tetragonal Sn3ZnO4 (P4mm) by rev-vdW-DF2 -> directional harmonic mean hole mass ⟨1/m_h*⟩⁻¹ 0.913 m0